Calculated properties

| formula | space group | system | theory | remark | result |
|---|---|---|---|---|---|
| cleavage by aqueous HF₂⁻ of the P–O bond in the PSG cluster model PO(OH)₂-OSi(OH)₃ | - | 1 M etchant, 3 more waters treated explicitly, associative channel | LC-ωPBE-D3(BJ)/SMD//B3LYP-D4 | this method missed its lab check; the change with temperature is unreliable | log10(k_Eyring/s⁻¹) per bond at 80 °C with 1 mol/L etchant -3.4 |
| the reaction SiH2F2* → SiH2F* + F* on Mo/Si-terminated tetragonal MoSi2(110) | - | - | rev-vdW-DF2 | it probably has a faster way to split | d_TS(Si-F), breaking bond 2.33 Å; magnitude of the imaginary frequency at the transition state in the rigid-slab approximation 168 cm⁻¹; net atomic Bader charges summed over the adsorbate in the transition state -0.73 e; ΔZPE‡ (forward) 0.02 eV |
| the gas-phase dissociative ionization e⁻ + Se(vinyl)2 → Se(vinyl) + C2H3⁺ + 2 e⁻ | - | - | ωB97M-V//ωB97X-D3(BJ) | not checked against measurements | thermodynamic threshold (T = 0 K) 11.44 eV |
| Si substitution for Sc at the coincidence-lattice interface between Al₃Sc(111) and O-terminated α-quartz SiO₂(0001) | - | solute on an Sc site 2.0 Å from the interface, one per 0.87 nm², 3:4 cell match, 30° rotation, SiO₂ strain 1.7% and 1.7% | r2SCAN | not checked against measurements; an idealized interface, with no sites tried inside the SiO2; the partner has distorted; a lower structure may exist; the solute relaxes over 1 Å off that site | E_seg relative to a substitutional site in bulk Al₃Sc (negative if bound) -1.21 eV |
| splitting of a free SF₅ molecule into neutral SF₄ and F fragments | - | - | PBE0-D3(BJ)//ωB97X-D3(BJ) | not checked against measurements | bond dissociation energy at 0 K 1.77 eV |
| Si(111) with a full monolayer of atomic H in atop positions | - | ordered monolayer of the alkene C14H28 (Si-H* + R-CH=CH2 → Si-CH2CH2R*, R = dodecyl), grafting density 3.13 molecules/nm², 2 per simulation cell | r²SCAN+rVV10 on rev-vdW-DF2 geometries | not checked against measurements | monolayer formation energy per molecule from the uncoated substrate and the vapor (negative values favorable) -2.34 eV |
| amorphous phase of In-Ga-Zn-O with 5:1:6 cation stoichiometry | - | O atom (bonded to 1 In and 2 Zn; to 2 In and 2 Zn without the defect; 2.96 Å from the defect) at an O vacancy (charge +2; the missing O was bonded to 1 In, 1 Ga and 1 Zn; nearest metals Zn at 2.4 Å, Ga at 2.7 Å, In at 2.8 Å, Zn at 3.2 Å and Zn at 3.3 Å) | HSE06 on r²SCAN geometries | such values missed their lab check; a learned potential made the glass | ¹⁷O quadrupole coupling C_Q (eQV_zz/h) 3.79 MHz |
| added oxygen atom in amorphous Ta₇₅Si₂₅ | - | in one cell, at the highest saddle of the easiest endless path, with nearby atoms Ta 1.99, Ta 2.03, Ta 2.04, Ta 2.07 Å away, without zero-point energy | PBEsol on rescaled r²SCAN geometries | not checked against measurements; for H in metallic glasses such barriers are mostly above the measured ones; a learned potential made the glass | per-atom activation energy of the permeation coefficient with spin-triplet O₂ gas as the reference -1.84 eV; activation energy for diffusion Q_d 2.13 eV |
| hydroxylated monoclinic ZrO₂(1̄11) with 4.5 bridging OH nm⁻² | - | reaction C4H9S* + H* → BuSH at a full inhibitor layer of butanethiol (bound by BuSH + OH* → C4H9S* + H2O; 3.0 per nm²), 1.33 nm² of surface per supercell | transition-state theory on rev-vdW-DF2//r²SCAN+rVV10 | r2SCAN+rVV10 missed its lab check on layers' densities and losses; the loss may only thin the layer | log10 of the net rate per site in s⁻¹ at 150 °C, for this reaction in the absence of competing ones -0.5; log10 of the net rate per site in s⁻¹ at 250 °C, for this reaction in the absence of competing ones 3.1; log10 of the net rate per site in s⁻¹ at 350 °C, for this reaction in the absence of competing ones 5.6; log10 of the net rate per site in s⁻¹ at 450 °C, for this reaction in the absence of competing ones 7.2 |
| Zr₅Sb₃As | P6₃/mcm, No. 193 | relaxed using the r2SCAN functional | HSE06 | - | ⟨v_F⟩ 4.40 ×10⁵ m/s |
| amorphous InGaZnO₄ with a low mass density of 5.53 g cm⁻³ | - | O atom (neighbours Zn at 1.87 Å (which has 4 O), Zn at 1.89 Å (4 O), In at 2.12 Å (5 O); 2.62 Å from the defect) at interstitial H (charge 0; as H on metal; nearest metals Zn at 1.7 Å, In at 2.4 Å, Zn at 2.7 Å, Zn at 3.0 Å and Zn at 3.8 Å) | HSE06 on r²SCAN geometries | a learned potential made the glass; the structure isn't a minimum in HSE06; this form is never the stable one in HSE06 | isotropic component of the ¹⁷O hyperfine tensor -21.1 MHz; ¹⁷O hyperfine coupling A_xx (smallest-magnitude principal value) 3.4 MHz; principal ¹⁷O HFCC (middle in magnitude) 3.7 MHz; ¹⁷O hyperfine principal value (largest in magnitude) -70.5 MHz |
| gas-phase reaction Zr(iPr)Cl3 → ZrHCl3 + propene | - | - | PBE0-D3(BJ) | not checked against measurements | 298 K reaction enthalpy 140.2 kJ mol⁻¹; ΔS(298 K, 1 bar) for the reaction 156 J/(mol K) |
| wurtzite GaN | P63mc | Ca on Ga's site, in its lowest form at each charge | DD-r²SCAN | not checked against measurements | P_min (q = -1, E_F at VBM), lowest principal value of the elastic dipole tensor P_ij (P > 0 for expansion) 13.9 eV; middle principal elastic dipole moment at charge -1, Fermi level at VBM (sign convention: positive expands the crystal) 14.9 eV; P_max(q = -1, E_F = E_VBM), largest eigenvalue of the elastic dipole tensor (positive = expansion) 14.9 eV |
| AlH₂F(ads) on Ru(0001) | - | - | detailed balance with unit sticking on r²SCAN+rVV10//rev-vdW-DF2 | the same calculation in rev-vdW-DF2 missed its lab check on binding energies | desorption rate constant at 200 °C, log10(k/s⁻¹) -25.5; desorption rate constant at 300 °C, log10(k/s⁻¹) -18.2; desorption rate constant at 400 °C, log10(k/s⁻¹) -13.1 |
| GeH₄ adsorbed on bare rutile-phase SnO₂(110) | - | not dissociated, surface concentration 0.78E14 cm-2 | rev-vdW-DF2//r²SCAN+rVV10 | not checked against measurements; depends on the slab's thickness; at best metastable, as a reacted form is lower in r2SCAN+rVV10 | adsorption energy (negative if bound) -0.53 eV |
| reactant complex of the gas-phase reaction Hf(CH3O)3Cp + SiF(OH)(OSiH3)2 → Hf(OSiF(OSiH3)2)(CH3O)2Cp + CH3OH | - | singlet; second reactant: a molecular model of a silanol beside a fluoride; surface modeled: silica | ωB97M-V//ωB97X-D3(BJ) | not checked against measurements | H(298 K) − ΣH(free reactants, 298 K) -64.6 kJ mol⁻¹ |